First-principles data

compound  space group  system  functional  remark  result
Mn-doped (10-13)[1-210] symmetric tilt grain boundary in hcp Ru  -  taking the place of ruthenium atoms, 1.5 solute atoms per square nanometre  LDA + Landauer transport  the same calculation in r2SCAN missed its lab check on pure metals' clean boundaries; the functionals differ widely on the added resistance; what a magnetic solute adds depends strongly on the functional; may not be converged  RA of the spin-up channel alone 0.652 fΩ m²; spin-down RA product 0.687 fΩ m²
amorphous InGaZnO4 of low density (5.53 g/cm³)  -  O atom (bonded to 1 In, 1 Ga and 1 Zn; 3.08 Å from the defect) at interstitial H (charge +1; as a hydroxyl; nearest metals Ga at 2.4 Å, In at 2.7 Å, Ga at 2.8 Å, Zn at 2.9 Å and Ga at 2.9 Å)  r2SCAN  not checked against measurements; a learned potential made the glass; without the cell's charged background, about 0.2 eV higher per unit of positive charge; with the core hole its sign may differ  initial-state contribution to the O 1s binding energy shift from the average over O atoms in the defect-free film -0.17 eV; change in the atom's initial-state O 1s binding energy on introducing the defect 0.32 eV
imidazole adsorbed on bare Cu2O(111)  -  associative (non-dissociative) adsorption at 0.81 nm⁻²  RPBE-D3//r²SCAN+rVV10  -  E_ad (negative values indicate attraction to the surface) -1.80 eV
amorphous SiO2 with 4.1×10¹⁴ OH/cm²  -  reaction O-H* + SiH3(nBu) → O-SiH2(nBu)* + H2 (SiH3(nBu) = butylsilane), 1.45 nm² surface unit cell, gas-phase pressure of 10 Pa  transition-state theory on ωB97M-V//r²SCAN+rVV10  r2SCAN+rVV10 missed its lab check on sticking probabilities; one patch of a glass that a learned potential made; the slab has a lower form  log10(r_net / s⁻¹) per site at 150 °C, competing reactions neglected -12.7; log10(r_net / s⁻¹) per site at 250 °C, competing reactions neglected -10.7; log10(r_net / s⁻¹) per site at 350 °C, competing reactions neglected -9.3; log10(r_net / s⁻¹) per site at 450 °C, competing reactions neglected -8.2
CHC(C)OH adsorbed on Ir(211)  -  -  rev-vdW-DF2  -  shortest C–Ir bond length between adsorbate and surface 1.97 Å; r_max(C–C), adsorbate-internal bonds 1.44 Å; C–H bond length in the adsorbate 1.10 Å; C–O bond length in the adsorbate 1.33 Å; O–H bond length in the adsorbate 0.99 Å
alpha-aluminium oxide  -  substitutional H on the O site (H_O), charge state -1, H relaxed off-center, resembling an interstitial–vacancy pair  HSE06  -  H–O distance (3rd to 4th nearest O among the neighbors of H and of its initial site) 2.17 Å; k_stretch(H–O) for the 3rd–4th closest O to H among those adjacent to it or to its initial site 3.8 eV/Å²; 5th shortest H···O contact distance among O atoms adjacent to H or to its initial position 2.24 Å; H–O bond-stretching force constant (5th closest O atom among the neighbours of H and of its original site) 3.5 eV/Å²; 3rd shortest H–Al distance, counting neighbors of H and of its unrelaxed position 2.54 Å; radial force constant for the 3rd shortest H–Al contact (counting Al atoms neighbouring H or its unrelaxed site) -0.1 eV/Å²
BH2OH adsorbed on the Mo(321) surface  -  -  RPBE//rev-vdW-DF2  the same calculation in rev-vdW-DF2 missed its lab check on binding energies  harmonic-oscillator adsorption free energy at 10 Pa, 200 °C -0.02 eV; harmonic-oscillator adsorption free energy at 10 Pa, 300 °C 0.25 eV; harmonic-oscillator adsorption free energy at 10 Pa, 400 °C 0.51 eV
hydroxylated wurtzite ZnO(0001) with 5.6 bridging OH/nm²  -  reaction O-H* + SiH2Cl2 → O-SiH2Cl* + HCl (first ligand exchange), in-plane supercell area 1.08 nm²  rev-vdW-DF2//r²SCAN+rVV10  not checked against measurements; a more strongly bound state lies off this path; the polar slab has an unscreened field  adsorption energy of the reactant before it reacts (negative values mean binding) -1.34 eV
GaAs:S (F-43m, N_S = 8.1×10²⁰ cm⁻³, 3.7% of As sites)  -  non-SOC calculation, ordered array of neutral impurities, host at its undoped r2SCAN lattice constants  r2SCAN  the same calculation in HSE06 missed its lab check; the Fermi level is uncertain; the sampled k-points may miss some valleys  Fermi level with the valence band maximum set to zero 1.700 eV; blue shift of the absorption edge 0.818 eV
elementary step HCOOH* → HCOO* + H* on CO-covered Rh(111) with 9.9 preadsorbed CO per nm²  -  slab cell with a surface area of 1.01 nm²  optB88-vdW//rev-vdW-DF2  the same calculation in rev-vdW-DF2 missed its lab check on clean surfaces' barriers; the barrier may be too high, as the path starts above the reactants' lowest state  activation barrier relative to the adsorbed reactant 0.98 eV; reverse activation barrier from the separately adsorbed products 0.69 eV
polar Pca2₁ orthorhombic HfO2  -  (001) film, 0% biaxial strain, homogeneous switching via Pbcm with O crossing the cation planes  LDA  the same calculation in r2SCAN+rVV10 missed its lab check; real films switch at far lower fields  E_c (intrinsic, max. path slope, forward) 18.5 MV/cm; backward-switching intrinsic E_c, from the steepest gradient of the energy–polarization path 18.5 MV/cm
clean W(110)  -  reaction Ru(dmbd)(CO)3 → Ru(dmbd)(CO)2* + CO* (dissociative adsorption; dmbd = 2,3-dimethylbutadiene), in-plane supercell area 1.13 nm²  r²SCAN+rVV10  not checked against measurements  adsorption energy of the reactant before it reacts (negative values mean binding) -5.67 eV; ΔE_rxn from the separated reactants to the product -5.35 eV
Li2PtGa  F-43m  -  r2SCAN  not checked against measurements  squared free-carrier (Drude) plasma energy 57.1 eV²
AlCl3F on the Al-terminated (110) surface of Al3Ta  -  -  RPBE//rev-vdW-DF2  the same calculation in rev-vdW-DF2 missed its lab check  ΔE_f [Al(s), HCl(g), HF(g), H2(g) reference] -5.80 eV
amorphous indium gallium oxide with an atomic In:Ga ratio of 1:1  -  O atom (bonded to 3 Ga; 2.50 Å from the defect) at an O vacancy holding two H (charge 0; as two H on metals; the missing O was bonded to 1 In and 2 Ga; nearest metals Ga at 1.8 Å, In at 2.1 Å, Ga at 2.9 Å, Ga at 3.0 Å and Ga at 3.3 Å)  r2SCAN  not checked against measurements; a learned potential made the glass; includes a lasting rearrangement of the glass; with the core hole its sign may differ  initial-state contribution to the O 1s binding energy shift from the average over O atoms in the defect-free film -0.19 eV; change in the atom's initial-state O 1s binding energy on introducing the defect 0.06 eV
gaseous MoCpBr⁻  -  doublet, anion of: bromo(cyclopentadienyl)molybdenum  ωB97X-D3(BJ)  -  shortest center-to-ligand Mo-C distance 2.165 Å; maximum centre-to-ligand Mo–C distance 2.305 Å; Mo–Br distance 2.492 Å; θ(Br-Mo-Cp) 176 deg
HBr adsorbed on bare Ta(110)  -  coverage 0.81 per nm², intact  vdW-DF2  the same calculation in r2SCAN+rVV10 missed its lab check; at best metastable, as a reacted form is lower in r2SCAN+rVV10  E_ad (negative values indicate attraction to the surface) -0.18 eV
alpha-SnO  P4/nmm  Ta on Sn's site  HSE06 + a hydrogenic model with r²SCAN's band mass  an unsure finite-size correction; spin-orbit coupling matters here, and is left out; less sure for a partly filled d or f shell; this method missed its lab check  transition level ε(+1/0) measured from the VBM 0.33 eV; transition level ε(+1/0) measured down from the CBM 0.01 eV
interstitial hydrogen close to the interface of Al2O3 with the (0001) face of 4H-SiC  -  3.7 Å into the amorphous Al2O3 from interface 1, the Si face, (0001), of 4H-SiC against Al2O3, bonded to 1 O at charge +1, bonded to 2 Al at charge -1  HISS  one site in one model; one charge is only metastable; its depth differs with its charge; the same calculation in HSE06 missed its lab check  defect level (+1/0) above E_V of 4H-SiC 4.44 eV
V_O defect in amorphous In-Zn oxide, In/Zn = 1/2  -  N = 156 atoms, sample 7  HSE06 (relaxed in HSE06)  a learned potential made the glass; not checked against measurements  percolation barrier for migration, referenced to the deepest site, charge +2 1.21 eV
gaseous GeMe(CF3)  -  name: methyl(trifluoromethyl)germanium  CCSD(T)//ωB97X-D3(BJ)  not checked against measurements  IE_v 9.53 eV; adiabatic ionization energy 9.00 eV; E(neutral) − E(anion) with both at the neutral equilibrium geometry 1.28 eV; adiabatic electron affinity 1.42 eV; VDE of the anion 1.52 eV
MgO  Fm-3m  interstitial H next to interstitial H, charge 0, C3v symmetry, atom: one of the defect's two H, with 1 H and 4 Mg as neighbours  r2SCAN  the structure may be metastable in r2SCAN; the structure changed as it relaxed  Einstein frequency along the stiffest axis (all other atoms fixed) 2903 cm^-1; ν̃_E (intermediate-stiffness axis, all other atoms fixed) 1233 cm^-1; Einstein wavenumber along the softest principal axis (all other atoms fixed) 1222 cm^-1
organosilica glass (SiCOH) with Si:CH3 = 3:1 (model composition Si30C10O55H30)  -  reaction Si-CH3 + H2 → Si-H + CH4 of one molecule with one Si-CH3 bond, at the saddle point for cleavage of one 1.83 Å bond selected for a low-lying TS, attacked Si coordinated to 3 O and 1 C, departing C to 3 H and 1 Si at 107°, 112° and 113° relative to that bond  r²SCAN+rVV10  the glass is a bond-switching model; other bonds change too  net charge on the attacked Si by Bader partitioning 3.20 e; Bader charge on the leaving C atom -0.50 e; Bader effective charge of the attacking H atom from the molecule -0.50 e; Bader charge of the transferred hydrogen 0.11 e
bare Cu(111)  -  Cl atom (in CCl2; bonded to C, and to Cu of the surface; one of 2 alike) of reacted CCl4 (split into CCl2 (on Cu) and 2 × Cl (on Cu)), coverage 1.14 per nm²  PBEsol ΔSCF on r²SCAN+rVV10 geometries  not checked against measurements; other products may be lower  Cl 2p3/2 XPS chemical shift referenced to Cl bonded to C in the free CCl4 molecule after addition of the adsorbate-free surface's work function -2.23 eV
zinc-blende cadmium(II) telluride  F-43m  interstitial H atom (H_i), +1 charge state, C_3v configuration  HSE06 at r²SCAN's lattice  -  d(H–Te) at the defect (64-atom host supercell, 1 k-point) 1.665 Å
anatase (titania)  -  N-N pair (N_O–N_O), ground-state configuration in each charge state  HSE06  the pair may not be bound; not checked against measurements  relaxation volume for q = -2, E_F at the VBM 4.0 Å^3; defect relaxation volume in charge state -2 at E_F = E_CBM 4.4 Å^3; sensitivity of the defect formation energy to biaxial tensile strain in the (001) plane, charge state -2, electron chemical potential at the VBM -179 meV/%; formation energy change per unit tensile strain under [100] uniaxial stress, q = -2, E_F at the valence band maximum -71 meV/%
unfunctionalized AlN(10-10)  -  ordered monolayer of the thiol C8H18S (R-SH → RS* + H*, R = octyl, H* on a surface anion), 3.24 molecules per square nanometre, with 1 in the computational cell  rev-vdW-DF2  this kind of calculation missed its lab check; such changes were mostly too negative  vacuum level shift ΔE_vac on coating, excluding band bending -0.90 eV
bare NiSi (010) substrate (Pnma axes, b < a, c)  -  surface Ni atom (bonded to 4 Si, and to C of the adsorbate; 0.3 Å above the adsorbate-free surface's top heavy atom) beside reacted Cr(CO)6 (split into C5CrO5 (on Ni and Si) and CO (on Ni)), coverage 0.89 × 10¹⁴ cm⁻²  PBEsol ΔSCF on r²SCAN+rVV10 geometries  its lab check passed, but had no case like this; the thin slab distorts; the surface is metastable, as it has a lower form; its calibration, in a metal, may not carry over; other products may be lower  Ni 2p3/2 core-level binding energy relative to E_F (calibrated against one experimental peak) 853.30 eV
formation of surface-bound cyclopentadiene (C5H6) and H from adsorbed cyclo[CH2CH2CHCHCH] on the Si termination of TaSi2(10-12)  -  -  rev-vdW-DF2  this method missed its lab check  activation barrier relative to the adsorbed reactant 1.03 eV
cubic gallium(III) arsenide  -  substitutional Ni on the Ga site (Ni_Ga), μ_tot(q = 0) = 3 μB, μ_tot(q = -1) = 2 μB  DD-r²SCAN  such values missed their lab check  vertical luminescence energy for conduction-band electron capture, initial defect charge 0 0.96 eV; vertical optical ionization energy, electron to the conduction band, initial charge state -1 1.23 eV; vertical emission energy for radiative hole capture at charge state -1 0.11 eV; vertical absorption energy for exciting a valence band electron to the defect at charge 0 0.39 eV
gas-phase reaction Zr(OMe)3(SMe) → Zr(OMe)3 + SMe  -  -  ωB97M(2)//PBE0-D3(BJ)  not checked against measurements  bond dissociation energy at 298 K (as an enthalpy) 350.6 kJ mol⁻¹
hydrogen-terminated Si(111) surface  -  reaction SiCl4(g) + H* → SiCl3* + HCl(g) (exchange with a surface group; the two bonds swap partners) at a surface Si atom, A_cell = 1.15 nm²  r²SCAN+rVV10  its k-points omit Γ, so the gap may be too wide  ε_HOMO of the starting slab relative to the vacuum level -5.00 eV; position of the initial slab's lowest empty electronic state relative to E_vac -3.74 eV; highest occupied level of the slab relative to the vacuum level after the reaction and removal of any gaseous product -5.32 eV